Computed values

Task: estimate the optPBE-vdW result for Sc2GaP (Cmcm).
Answer: density of states within about 0.2 eV of the Fermi level 0.568 states/eV per atom

Q: What does vdW-DF3-opt2 give for GePb8C (R3m)?
A: The density of states within about 0.2 eV of the Fermi level is 0.437 states/eV per atom.

Q: What does HSE06 give for Y<sub>2</sub>RuZn<sub>2</sub> (I4/mmm) (same cell size and shape as Sc<sub>2</sub>RuZn<sub>2</sub>)?
A: The density of states within about 0.2 eV of the Fermi level is 0.271 states/eV per atom.

Task: estimate the r2SCAN result for PdPt<sub>7</sub>Ge<sub>2</sub> (Cm) (remark: doubtful).
Answer: density of states within about 0.2 eV of the Fermi level 0.538 states/eV per atom

Q: What does PBEsol give for CaCo2Si2 (I4/mmm)?
A: The density of states within about 0.2 eV of the Fermi level is 0.420 states/eV per atom, the Drude plasma energy (mean over directions) is 4.094 eV, the Drude plasma energy (in the basal plane) is 3.676 eV, the Drude plasma energy (along c) is 4.823 eV, the resistivity times mean free path, ρλ (mean over directions) is 14.92 10⁻¹⁶ Ω m² and the resistivity times mean free path, ρλ (in the basal plane) is 17.08 10⁻¹⁶ Ω m².

Q: What does r²SCAN+SOC give for TiNb<sub>2</sub>WP<sub>4</sub> (Pmm2)?
A: The density of states within about 0.2 eV of the Fermi level is 0.268 states/eV per atom.

Task: estimate the r²SCAN+D3(BJ)-ATM result for Ti<sub>2</sub>VSi<sub>3</sub> (Amm2) (at a pressure of 8 GPa).
Answer: density of states within about 0.2 eV of the Fermi level 0.520 states/eV per atom

Task: estimate the r2SCAN result for Ta3W2Mo (P4/mmm).
Answer: density of states within about 0.2 eV of the Fermi level 0.714 states/eV per atom

Q: What does r²SCAN-L give for Cr3Si (Fm-3m) (-0.8% uniaxial strain along [001]) (remark: doubtful)?
A: The density of states within about 0.2 eV of the Fermi level is 0.493 states/eV per atom, the mean Fermi velocity is 2.814 10⁵ m/s, the spin polarisation near the Fermi level is -82.04 %, the largest spin moment on one atom is 1.627 μB, the energy relative to the unstrained cell is 0.355 meV/atom and the uniaxial stress, positive in tension is -2.102 GPa.

Task: estimate the AM05 result for WPdNi<sub>4</sub> (F-43m).
Answer: density of states within about 0.2 eV of the Fermi level 0.821 states/eV per atom

Q: What does HISS+SOC give for NbGe<sub>2</sub> (I4/mmm) (same cell size and shape as VGe<sub>2</sub>)?
A: The density of states within about 0.2 eV of the Fermi level is 0.199 states/eV per atom and the mean Fermi velocity is 9.763 10⁵ m/s.

Q: What does PBEsol+U give for MoRuIrO<sub>6</sub> (P3m1) (biaxially strained by +0.5% in the (0001) plane)?
A: The density of states within about 0.2 eV of the Fermi level is 0.254 states/eV per atom, the spin polarisation near the Fermi level is 3.42 % and the largest spin moment on one atom is 1.885 μB.

Q: What does TM give for beta-WB?
A: The density of states within about 0.2 eV of the Fermi level is 0.396 states/eV per atom and the mean Fermi velocity is 6.678 10⁵ m/s.

Task: estimate the r2SCAN result for Pt<sub>2</sub>Cu<sub>3</sub>Al<sub>3</sub> (P-62m).
Answer: density of states within about 0.2 eV of the Fermi level 0.259 states/eV per atom

Q: What does PBEsol give for ErAuCu4 (F-43m) (+2.4% biaxial strain in the (001) plane)?
A: The density of states within about 0.2 eV of the Fermi level is 1.420 states/eV per atom, the spin polarisation near the Fermi level is -57.99 %, the largest spin moment on one atom is 2.589 μB, the energy relative to the unstrained cell is 8.736 meV/atom and the mean in-plane stress, positive in tension is 3.818 GPa.

Task: estimate the HISS result for ScIr2In (Fm-3m).
Answer: density of states within about 0.2 eV of the Fermi level 0.086 states/eV per atom

Q: What does PBEsol give for La<sub>2</sub>AuAg<sub>3</sub> (Pmm2) (at a pressure of 2 GPa)?
A: The density of states within about 0.2 eV of the Fermi level is 0.864 states/eV per atom.

Task: estimate the LDA result for TaCu<sub>2</sub> (P6/mmm).
Answer: density of states within about 0.2 eV of the Fermi level 0.325 states/eV per atom and mean Fermi velocity 5.402 10⁵ m/s

Q: What does PBEsol give for Ge<sub>2</sub>Si<sub>3</sub>C<sub>3</sub> (P3m1) (under +3% shear between [11-20] and [1-100])?
A: The density of states within about 0.2 eV of the Fermi level is 0.254 states/eV per atom, the energy relative to the unstrained cell is 4.148 meV/atom and the shear stress is 3.032 GPa.

Task: estimate the r2SCAN result for LuCo4Au (F-43m) (remark: doubtful).
Answer: density of states within about 0.2 eV of the Fermi level 0.934 states/eV per atom

Q: What does HISS give for La<sub>2</sub>Ag<sub>2</sub>Al (Immm) (same cell size and shape as Ca<sub>2</sub>Ag<sub>2</sub>Al)?
A: The density of states within about 0.2 eV of the Fermi level is 0.783 states/eV per atom.

Q: What does r2SCAN give for ZrNb<sub>2</sub>Si<sub>6</sub> (C222)?
A: The density of states within about 0.2 eV of the Fermi level is 0.215 states/eV per atom.

Q: What does PBEsol give for Nb<sub>4</sub>WC<sub>2</sub>N<sub>3</sub> (P-6m2)?
A: The density of states within about 0.2 eV of the Fermi level is 0.346 states/eV per atom, the shear modulus (Hill average) is 210.2 GPa, the Young's modulus (Hill average) is 522.6 GPa, the elastic constant C11 is 577.0 GPa, the elastic constant C12 is 245.5 GPa and the elastic constant C13 is 145.7 GPa.

Task: estimate the OFR2 result for Ti<sub>5</sub>Mo (Cmmm) (same cell size and shape as V<sub>5</sub>Mo).
Answer: density of states within about 0.2 eV of the Fermi level 1.380 states/eV per atom